Calculated properties

r2SCAN+rVV10 gives Nb3Ni (Pm-3n, #223) an electronic DOS in a window of about ±0.4 eV centered on the Fermi energy of 1.085 states/eV per atom. rev-vdW-DF2 gives substitutional scandium on the molybdenum site (ScMo) (next to 5 Se and 1 Te) in NbMo3Se7Te (P1, #1) (1 in 6) an electronic DOS in a window of about ±0.4 eV centered on the Fermi energy of 0.601 states/eV per atom. DFT-r2SCAN predicts that substitutional indium on the tin site (InSn) in Ag2CuSn (Pmmn, #59) (25% In) has an electronic DOS in a window of about ±0.4 eV centered on the Fermi energy of 0.272 states/eV per atom. DFT-HSE06 predicts that a neutral gallium monovacancy (VGa) in Ta5GaB2 (Fmmm, #69) (32-atom cell) has an electronic DOS in a window of about ±0.4 eV centered on the Fermi energy of 0.420 states/eV per atom. DFT-PBEsol predicts that substitutional zinc on the indium site (ZnIn) in ordered Mg2PtIn0.5Al0.5 (P-6m2, #187) (1 in 4) (remark: doubtful) has an electronic DOS in a window of about ±0.4 eV centered on the Fermi energy of 0.322 states/eV per atom. DFT-PBEsol gives a neutral platinum monovacancy (VPt) in Ca2PtPdSn4 (Amm2, #38) (32-atom cell) an electronic DOS in a window of about ±0.4 eV centered on the Fermi energy of 0.378 states/eV per atom. DFT-PBEsol predicts that Ca2IrO4 (Cmmm, #65) has an electronic DOS in a window of about ±0.4 eV centered on the Fermi energy of 0.410 states/eV per atom, an arithmetic mean of the Voigt and Reuss shear moduli of 56.46 GPa, an E_Hill of 144.2 GPa, a Poisson's ratio (Hill) of 0.277, a vL (polycrystal) of 5.679 km/s and a polycrystalline transverse sound velocity of 3.155 km/s. DFT-HSE06 gives a neutral Zr vacancy in Zr2PtNi3Si4 (P-4m2) (40-atom cell) an electronic DOS in a window of about ±0.4 eV centered on the Fermi energy of 0.316 states/eV per atom. rev-vdW-DF2 predicts that substitutional gallium on the tin site (GaSn) (next to 2 S and 4 Se) in HfSnSSe3 (P2/m, #10) (1 in 4) has an electronic DOS in a window of about ±0.4 eV centered on the Fermi energy of 0.404 states/eV per atom. DFT (LDA) gives IrCo3Ni (Cm) an electronic DOS in a window of about ±0.4 eV centered on the Fermi energy of 1.411 states/eV per atom, a spin polarization P close to the Fermi level of -35.64 % and a largest on-site spin moment of 1.657 Bohr magnetons. DFT-PBEsol predicts that V2Rh2In (I4/mmm) (remark: doubtful: the average over energy may be far from the value at the Fermi level itself, and can even change the other way) has an electronic DOS in a window of about ±0.4 eV centered on the Fermi energy of 0.815 states/eV per atom. DFT-PBEsol predicts that a neutral La-on-Au antisite in CaLaAuCu (F-43m) (32-atom cell) has an electronic DOS in a window of about ±0.4 eV centered on the Fermi energy of 0.752 states/eV per atom. DFT-HSE06 gives neutral zinc on the aluminum site (ZnAl) (next to 4 Ag, 3 Al and 5 Zn) in Ag3Zn4Al4 (P-1, #2) (33-atom cell) an electronic DOS in a window of about ±0.4 eV centered on the Fermi energy of 0.265 states/eV per atom. DFT-PBEsol gives NbCo2Ga (Fm-3m, #225) an electronic DOS in a window of about ±0.4 eV centered on the Fermi energy of 0.507 states/eV per atom, a spin polarization P close to the Fermi level of 9.74 % and a largest on-site spin moment of 1.011 Bohr magnetons. DFT-PBEsol predicts that Ca3Pt6B2Si (C2/m, #12) has an electronic DOS in a window of about ±0.4 eV centered on the Fermi energy of 0.338 states/eV per atom. DFT-HSE06 gives substitutional oxygen on the nitrogen site (ON) (site 2 of 2) in Nb2CN (P-6m2, #187) (1 in 12) an electronic DOS in a window of about ±0.4 eV centered on the Fermi energy of 0.336 states/eV per atom.